HSE06 on r2SCAN geometries run on amorphous In-Ga-Zn oxide (In:Ga:Zn = 2:3:1), O atom (bonded to 3 In and 1 Ga; 2.48 Å from the defect) at interstitial H (charge -1; as H on metal; nearest metals Ga at 1.7 Å, In at 2.2 Å, Ga at 2.8 Å, Zn at 2.9 Å and In at 3.0 Å) (remark: such values missed their lab check; a learned potential made the glass; usually not the lowest form at this charge; includes a lasting rearrangement of the glass; the sign means little, as η is near 1) finished: ¹⁷O C_Q = -2.29 MHz
LAK on r2SCAN geometries run on amorphous Ga-Zn-O with Ga:Zn = 2:1, O atom (bonded to 4 Ga at 1.85 to 2.25 Å), defect-free quenched configuration #4 (remark: such values missed their lab check; a learned potential made the glass; the sign means little, as η is near 1) finished: ¹⁷O C_Q = -2.31 MHz
HSE06 on r2SCAN geometries run on amorphous In-Ga-Zn oxide (In:Ga:Zn = 1:4:1), O atom (bonded to 1 In and 2 Ga; 2.95 Å from the defect) at an O vacancy holding one H (charge -1; as H on metal; the missing O was bonded to 1 In, 2 Ga and 1 Zn; nearest metals Ga at 1.7 Å, Zn at 2.1 Å, In at 2.3 Å, Ga at 2.6 Å and Ga at 3.4 Å) (remark: such values missed their lab check; a learned potential made the glass; metals trap two of the electrons, and in HSE06 such forms are almost never as stable as charge +1; includes a lasting rearrangement of the glass) finished: ¹⁷O C_Q = 6.33 MHz
LAK on r2SCAN geometries run on amorphous In-Ga oxide (In:Ga = 2:1), O atom (bonded to 1 In and 3 Ga; 3.69 Å from the defect) at an O vacancy (charge +2; the missing O was bonded to 1 In and 2 Ga; nearest metals Ga at 2.1 Å, In at 2.2 Å, Ga at 2.6 Å, Ga at 2.8 Å and In at 3.6 Å) (remark: such values missed their lab check; a learned potential made the glass; includes a lasting rearrangement of the glass) finished: ¹⁷O C_Q = 3.85 MHz
LAK on r2SCAN geometries run on amorphous Ga-Zn oxide (Ga:Zn = 5:1), O atom (bonded to 1 Ga and 2 Zn at 1.81 to 1.95 Å), defect-free, quenched sample 4 (remark: such values missed their lab check; a learned potential made the glass) finished: ¹⁷O C_Q = 4.75 MHz
r2SCAN meta-GGA run on amorphous InGaZnO4, O atom (bonded to 4 Zn; 2.85 Å from the defect) at an O vacancy with one H 2.2 Å away (charge -1; as H on metal; the missing O was bonded to 1 Ga and 2 Zn; the metals nearest to the vacant site are Zn at 1.6 Å, Ga at 1.7 Å, Zn at 1.7 Å, Zn at 2.7 Å and Zn at 3.3 Å) (remark: such values missed their lab check; a learned potential made the glass; it may ionize in a larger cell; metals trap two of the electrons, and in HSE06 such forms are almost never as stable as charge +1) finished: ¹⁷O C_Q = -1.41 MHz, η_Q = 0.67
LAK on r2SCAN geometries run on amorphous In-Ga oxide (In:Ga = 1:1), O atom (bonded to 2 In and 1 Ga at 1.83 to 2.17 Å), defect-free, quenched sample 6 (remark: such values missed their lab check; a learned potential made the glass) finished: ¹⁷O C_Q = 4.77 MHz
LAK on r2SCAN geometries run on amorphous In-Ga-Zn oxide (In:Ga:Zn = 10:1:1), O atom (bonded to 4 In; 3.92 Å from the defect) at interstitial H (charge -1; as H on metal; nearest metals In at 1.9 Å, In at 2.0 Å, Zn at 2.5 Å, In at 3.0 Å and In at 3.6 Å) (remark: such values missed their lab check; a learned potential made the glass; usually not the lowest form at this charge) finished: ¹⁷O C_Q = 2.58 MHz